1. wurtzite AlN (space group P63mc), Ca on Al's site next to Hf on Al's site, charge +1, spin 1/2, about C1 symmetry, nucleus: Al with 4 N at 1.85 to 1.90 Å, 1.9 Å from the atom with the most spin, the lower in isotropic coupling's size of 2 such: DD-PBE0 on HSE06 geometries (remark: the isotropic part lacks core polarization) a_iso(²⁷Al) -27.0 MHz, ²⁷Al anisotropic hyperfine constant b (A∥ = a + 2b) 0.77 MHz
2. α-cristobalite SiO2(101) with 4.9 single silanols per nm², reaction O-Ta(NMe2)4* + O3 → O-Ta(NMe2)3(NMeCH2-OOOH)* (oxidant's insertion; following O-H* + Ta(NMe2)5 → O-Ta(NMe2)4* + HNMe2; the grafted Ta is bonded to one O of the surface), 1.63 nm² cell: rev-vdW-DF2//r²SCAN+rVV10 (remark: not checked against measurements; a higher saddle may lie on the way; a spin crossing wasn't calculated; its electronic state is in doubt; one determinant describes ozone poorly) transition state energy with respect to the isolated reactants -1.01 eV, reverse barrier height with respect to an intermediate 1.25 eV
3. non-crystalline Si2N2O, reaction Si-N + H2S → Si-SH + H-N of one molecule with one Si-N bond, at the bond with the lowest TS energy found: rev-vdW-DF2 on r²SCAN+rVV10 geometries (remark: barely checked against measurements; a learned potential made the glass; probably about 0.2 eV too low, to judge by coupled cluster on molecules; the attacked bond doesn't fully break) E_a (from the molecule's lowest state next to the bond) 0.79 eV
4. aqueous cleavage of the Ge-O bond of Ge(GeH3)(OH)2-OGeH3 (a cluster model of germanium's native oxide) by H2O2 (keeping its O-O bond), with 3 extra explicit water molecules and 1 M etchant, via an associative route: r²SCAN-D4/SMD//B3LYP-D4 (remark: this method missed its lab check; the change with temperature is unreliable) log10 of the per-bond transition state theory rate in s⁻¹ at 80 °C in 1 M etchant 2.1
5. molybdenum (Mo) (space group Im-3m), Ru-S complex formed by replacing two Mo atoms with one Ru and one S, supercell of 108 sites, pair distance 2.44 Å, ideal sites 2.73 Å apart, 3 shared host neighbours: PBEsol on rescaled r²SCAN geometries (remark: the same calculation in r2SCAN missed its lab check on indium's pairs in Cu and Ag) binding energy E_b (positive values indicate an attractive interaction) 0.337 eV
6. H-covered GaP(001)-2×2, neutral B atom on Ga's site, one H on each dimer, 1.18 nm² cell: RPBE//r²SCAN+rVV10 (remark: r2SCAN+rVV10 missed its lab check) segregation energy from the tenth atomic layer to the second atomic layer (negative if favourable) -0.18 eV, segregation energy from the tenth atomic layer to the fourth atomic layer (negative if favourable) -0.46 eV, segregation energy from the tenth atomic layer to the sixth atomic layer (negative if favourable) -0.01 eV, segregation energy from the tenth atomic layer to the eighth atomic layer (negative if favourable) -0.11 eV
7. Si(110) surface with all other sites capped by H, band of the symmetric Ga-Cl stretch of Cl bonded to Ga (mixed with the Si-Ga stretch of Ga bonded to two Cl and Si; motion of the slab's own bonds; one mode per cell) at the reacting site after the step GaCl3(g) → GaCl2* + Cl* (at two bonded surface atoms (bare Si and bare Si)), A_cell = 1.3 nm²: rev-vdW-DF2 (remark: the product may have lower forms) average interatomic distance in the bonds that stretch 2.161 Å
8. gaseous Ga(NMe2)3, name: tris(dimethylamido)gallium: binary-encounter-Bethe (BEB) theory on G0W0 levels//ωB97X-D3(BJ) (remark: not checked against measurements) electron collisional ionisation rate coefficient in a Maxwellian plasma with kT_e = 2 eV 1.2e-15 m³/s, electron collisional ionisation rate coefficient in a Maxwellian plasma with kT_e = 3 eV 7.5e-15 m³/s, electron collisional ionisation rate coefficient in a Maxwellian plasma with kT_e = 5 eV 4.2e-14 m³/s, electron collisional ionisation rate coefficient in a Maxwellian plasma with kT_e = 10 eV 2.1e-13 m³/s
9. an O vacancy near the interface of Al2O3 on 4H-SiC(0001), 5.4 Å into the amorphous Al2O3 from interface 1, the Si face, (0001), of 4H-SiC against Al2O3, total charge +1, reaction: H in the O vacancy → the vacancy + H on a nearby anion: r²SCAN + harmonic transition-state theory (remark: one path at one site in one model; only H's modes are counted; no tunnelling; not checked against measurements) forward kinetic isotope effect, k_H/k_D, at 125 °C 1.7, forward kinetic isotope effect, k_H/k_D, at 400 °C 1.5
10. amorphous In-Ga-Zn oxide (In:Ga:Zn = 2:1:2), O atom (bonded to 2 In, 1 Ga and 1 Zn; 3.42 Å from the defect) at interstitial H (charge -1; as H on metal; nearest metals Zn at 1.6 Å, In at 1.9 Å, Ga at 3.4 Å, Zn at 3.5 Å and Zn at 3.5 Å): HSE06 on r²SCAN geometries (remark: such values missed their lab check; a learned potential made the glass; usually not the lowest form at this charge; the sign means little, as η is near 1) ¹⁷O C_Q 1.88 MHz
11. N-terminated rock-salt TaN(111) / Si-terminated fluorite CoSi2(111) junction, written bottom/top, 13:9 surface unit cells matched, mismatch strain up to 0.3%, each crystal twisted by 14° from the previous one (close-packed rows): r²SCAN + Landauer transport (remark: this method missed its lab check on sharp joins of pure metals; an idealized interface; a form of nearly equal energy has another resistance; a layer is distorted or partly rebuilt) RA product 8.69 fΩ m², average electron reflection probability R from the lower TaN side 93.8 %, mean electron reflection probability for incidence from the upper CoSi2 87.5 %, G/A (Landauer) 0.1042 ×10¹⁵ S/m²
12. Cl_O defect in a-In-Ga-Zn-O with a cation ratio of In:Ga:Zn = 4:1:1, O site originally coordinated by Zn (1.96 Å) and three In (2.09, 2.14 and 2.20 Å): HISS (remark: a learned potential made the glass; not checked against measurements; one site in one model; includes a lasting rearrangement of the glass) Fermi level, counted upwards from the conduction band minimum, at which the ion takes two electrons and parts into a neutral O vacancy and a distant ion (charge +1) 0.68 eV
13. Zn diffusion in bulk Ru: PBEsol (remark: the same calculation in r2SCAN missed its lab check) relative energy of substitutional Zn, referenced to the most stable Zn state there 0.00 eV, excess energy of the Zn_Ru–V_Ru defect complex over the most favorable Zn state there 2.76 eV
14. amorphous indium gallium oxide with an atomic In:Ga ratio of 1:2, Ga atom (bonded to 4 O; 3.97 Å from the defect) at an O vacancy (charge 0; the missing O was bonded to 2 In and 1 Ga; nearest metals Ga at 1.6 Å, In at 1.7 Å, In at 2.7 Å, In at 2.9 Å and Ga at 3.4 Å): r2SCAN (remark: not checked against measurements; a learned potential made the glass; with the core hole its sign may differ) Ga 1s XPS binding energy shift (initial-state approximation) referenced to the mean of all Ga sites in the defect-free film 0.30 eV, initial-state gallium 1s core-electron binding energy minus that of the same atom without the defect 0.12 eV
15. monoclinic ZrO2 (space group P21/c), Nb on Zr's site, charge 0, spin 1/2, about C1 symmetry, nucleus: Zr with 7 O at 2.05 to 2.28 Å, 3.43 Å from the atom with the most spin: PBEsol on HSE06 geometries (remark: not checked against measurements) quadrupolar coupling constant of ⁹¹Zr -22.3 MHz
16. 3R-molybdenum disulfide, Ca incorporated on the Mo sublattice: HSE06 nearest-neighbour Ca–S distance, charge state 0 2.61 Å, magnitude of the Ca displacement from its lattice site for defect charge 0 0.02 Å, nearest-neighbour Ca–S distance, charge state -1 2.61 Å, magnitude of the Ca displacement from its lattice site for defect charge -1 0.03 Å
17. diffusion of the interstitial F along the Σ5 (310)[001] symmetric tilt grain boundary in θ-CuAl2: r2SCAN (remark: not checked against measurements) energy barrier to migration along [001] 0.25 eV, energy barrier to migration along [1-30] 1.57 eV, minimum migration barrier over directions, relative to the bulk value -0.01 eV, migration barrier in the easiest direction minus the bulk's, plus the segregation energy -0.11 eV
18. V_Ga near the Al2SiO5/(0001)-oriented GaN interface, 6.1 Å deep into the GaN at interface 1 (Ga-face (0001) GaN vs Al2SiO5), site with 4 N neighbours, Fermi energy at the GaN VBM, α-Ga as the Ga reservoir: HISS (remark: one site in one model; the defect moves or rebonds away from this site; not converged with the cell's size; an unsure charge correction; a hybrid's energy for a metal is a doubtful reference; not checked against measurements) formation energy of the +4 charge state 3.27 eV
19. silicon carbide (SiC) (space group F-43m), Na interstitial at the C-core 90° Shockley partial dislocation, Burgers vector 1/6⟨112⟩, line along ⟨110⟩, glide plane (111), core structure: glide set, with the double-period reconstruction, one defect per 12.3 Å of line: HSE06 on r²SCAN geometries (remark: the same calculation in r2SCAN missed its lab check in Si) binding energy to the dislocation in charge state +1 (positive = attractive) 3.31 eV
20. amorphous In-Ga-Zn-O (In:Ga:Zn = 1:2:1), Zn atom (bonded to 4 O; to 6 O without the defect; 2.67 Å from the defect) at an O vacancy holding two H (charge +2; as one H on metal and a hydroxyl; the missing O was bonded to 2 Ga and 1 Zn; nearest metals Ga at 1.6 Å, Zn at 2.7 Å, Ga at 2.8 Å, Ga at 2.8 Å and Ga at 3.1 Å): r2SCAN (remark: not checked against measurements; a learned potential made the glass; without the cell's charged background, about 0.2 eV higher per unit of positive charge; with the core hole its sign may differ) Zn 1s XPS binding energy shift (initial-state approximation) referenced to the mean of all Zn sites in the defect-free film 0.15 eV, initial-state zinc 1s core-electron binding energy minus that of the same atom without the defect 0.14 eV
21. amorphous indium zinc oxide with an atomic In:Zn ratio of 1:3, O atom (bonded to 1 In and 3 Zn; 3.02 Å from the defect) at an O vacancy with one H 3.4 Å away (charge -1; as H on metal; the missing O was bonded to 3 In and 1 Zn; the metals nearest to the vacant site are In at 1.7 Å, Zn at 2.0 Å, Zn at 2.2 Å, Zn at 2.7 Å and Zn at 3.0 Å): r2SCAN (remark: such values missed their lab check; a learned potential made the glass; it may ionize in a larger cell; metals trap two of the electrons, and in HSE06 such forms are almost never as stable as charge +1) ¹⁷O C_Q -2.36 MHz, asymmetry η_Q of the quadrupole coupling tensor 0.34
22. fluorinated α-Al2O3(0001), with 10.2 F per nm², ligand transfer F* + Zn(C2H5)2 → C2H5* + ZnF(C2H5), which hands C2H5 to a top Al atom (originally bonded to 2 O and 2 F), 1.37 nm² cell: transition-state theory on rev-vdW-DF2//r²SCAN+rVV10 (remark: r2SCAN+rVV10 missed its lab check on barriers; the products lie above the transition state; the starting site has a lower form) log10 of the rate of passing over the activation barrier in s⁻¹ per available site, gas reactant at 1 Torr, 150 °C 4.6, log10 of the rate of passing over the activation barrier in s⁻¹ per available site, gas reactant at 1 Torr, 250 °C 3.7, log10 of the rate of passing over the activation barrier in s⁻¹ per available site, gas reactant at 1 Torr, 350 °C 3.2
23. tungsten (W) (space group Pm-3n), interstitial B, lowest-energy site, B coordinated by 7 W, B from B2H6 with H2 released: RPBE on rescaled r²SCAN geometries (remark: the same calculation in r2SCAN missed its lab check on heats of solution) E_sol (no ZPE) 1.88 eV, solution energy including r2SCAN zero-point energy 1.57 eV
24. gas-phase oxidative addition Ru(cymene) + CH4 → RuH(cymene)(CH3), cymene: p-cymene: ωB97M-V//ωB97X-D3(BJ) (ωB97X-V for some structures) (remark: this method missed its lab check on transition metals' reaction enthalpies) Δ_rH(298 K) -81.7 kJ/mol, Gibbs free energy of reaction at 100 °C and 1 bar -23.1 kJ/mol, Gibbs free energy of reaction at 200 °C and 1 bar -7.2 kJ/mol, Gibbs free energy of reaction at 300 °C and 1 bar 8.5 kJ/mol, Gibbs free energy of reaction at 400 °C and 1 bar 23.9 kJ/mol
25. cubic Y2O3 (space group Ia-3), Ca on Y's site next to interstitial H, charge -1, spin 1/2, on the Y site with 6 O at a mean 2.28 Å, about C1 symmetry, nucleus: H with 1 O at 2.09 Å and 4 Y at 2.32 to 2.58 Å, part of the defect and with the most spin: PBEsol on HSE06 geometries (remark: this charge is never the stable one) ¹H Fermi contact coupling 867 MHz, T(¹H) (A∥ = A_iso + 2T) -1.21 MHz, net unpaired spin inside the atomic Voronoi polyhedron 0.501 electrons
26. the aqueous cleavage of the Sn-N bond of SnF3-NHSn(OH)3 (a cluster model of the oxidised surface of a nitride of Sn) by H2O2 (keeping its O-O bond), 3 further explicit waters, etchant at 1 mol/L, a path on which the metal first binds the new group: ωB97M-V/C-PCM//B3LYP-D4 (remark: this method missed its lab check; includes the metal's uptake of water; the metal may hold too few waters; forms with a further bridge, which can be much lower, were left out) complexation free energy at 25 °C (reactant complex minus separated reactants) -167.2 kJ/mol, activation free energy from the separated reactants to the first transition state (Sn–O bond formation) at 25 °C -126.9 kJ/mol, ΔG for forming the first intermediate, with the bond unbroken and a new non-water ligand on the metal, from the separate reactants at 25 °C -177.5 kJ/mol, ΔG of TS2 vs. separated reactants (H transfer, 25 °C) -149.4 kJ/mol, relative Gibbs energy ΔG of INT2 (bond uncleaved, incoming non-water group bound to the metal, 25 °C, separated reactants as zero) -172.7 kJ/mol, Gibbs free energy of TS3 (Sn-N bond cleavage) relative to the separated reactants at 25 °C -90.9 kJ/mol
27. β-silicon nitride, complex of C incorporated on the Si sublattice and Ge incorporated on the Si sublattice, M_tot = 0 μ_B at q = -2, M_tot = 1 μ_B at q = -3, metastable state at q = -2: HISS (remark: one charge is never the lowest (negative U); such values missed their lab check) vertical electron photoionization energy of the defect in charge state -3 2.69 eV, vertical optical emission energy, defect to valence band, charge -3 before capture 3.94 eV
28. amorphous indium gallium oxide with an atomic In:Ga ratio of 1:1, O atom (bonded to 3 In; to 3 In and 1 Ga without the defect; 3.65 Å from the defect) at an O vacancy holding one H (charge -1; as H on metal; the missing O was bonded to 3 In and 1 Ga; nearest metals Ga at 1.7 Å, In at 2.0 Å, In at 2.4 Å, In at 2.7 Å and In at 2.9 Å): HSE06 on r²SCAN geometries (remark: such values missed their lab check; a learned potential made the glass; the structure isn't a minimum in HSE06; it may ionize in a larger cell; metals trap two of the electrons, and in HSE06 such forms are almost never as stable as charge +1) ¹⁷O C_Q 3.23 MHz
29. titanium monosilicide (TiSi) (space group Pnma), He bound to the Si vacancy, He adjacent to 3 Ti: RPBE on rescaled r²SCAN geometries (remark: not checked against measurements) vacancy trapping energy of interstitial helium neglecting zero-point energy (positive when trapping is favorable) 2.73 eV, He–vacancy binding energy (relative to interstitial He, positive for attraction, with r2SCAN ZPE correction) 2.74 eV
30. monoclinic hafnium oxide (space group P2_1/c), interstitial W, N↑ − N↓ equivalent to 1 μB at q = +5 and 0 μB at q = +4: HSE06 (remark: the spin is unsure; an unsure charge correction; such values missed their lab check) reorganisation energy λ for q = +5, starting at the q = +4 equilibrium geometry 0.83 eV, Huang–Rhys factor in charge state +5, starting from the geometry of charge state +4 19, effective mode energy in charge state +5, one-dimensional +5/+4 configuration coordinate 36 meV, reorganisation energy λ for q = +4, starting at the q = +5 equilibrium geometry 0.85 eV, Huang–Rhys factor in charge state +4, starting from the geometry of charge state +5 19, effective mode energy in charge state +4, one-dimensional +5/+4 configuration coordinate 36 meV
31. a bilayer of GaSe-type Ga2SSe (Se-Ga-Ga-S from the bottom) on SnS2 sliding from AbC AbbA to AbC BccB stacking, sites lettered from the bottom, anions in capitals, strained to a common lattice: LDA (remark: not checked against measurements; the LDA lacks long-range dispersion) interlayer binding energy (in AbC AbbA stacking) 9.93 meV/Å²
32. amorphous In-Ga-Zn-O (In:Ga:Zn = 1:3:6), Zn atom (neighbours O at 1.96, 1.97, 2.00 and 2.04 Å; nearest metal Zn at 2.68 Å), quenched, defect-free, sample ID 6: r2SCAN (remark: not checked against measurements; a learned potential made the glass) Zn 1s XPS binding energy shift (initial-state approximation) referenced to the mean of all Zn sites in the defect-free film -0.06 eV